crystal, space group, system, functional, mean radial displacement of the defect's first coordination shell (positive outward) [Å], maximum displacement of a host atom from its unrelaxed position [Å]
GaLi₃Cs₂O₄, #72, "neutral vacancy on the Li sublattice (VLi) (site 1 of 2), periodic cell with 40 atoms", r²SCAN, 0.173, 0.210
SnGaAg₁₄, #38, "neutral vacancy on the Ag sublattice (VAg) (site 5 of 7), periodic cell with 32 atoms", r²SCAN, -0.031, 0.060
In4Ga3As6Sb, R3m, "neutral Ga vacancy (next to 3 As and 1 Sb), 42-atom cell", r²SCAN, -0.170, 0.542
Cu₆AgIr, #123, "neutral vacancy on the Cu sublattice (VCu) (next to 4 Ag and 8 Cu), periodic cell with 32 atoms", r²SCAN, -0.009, 0.099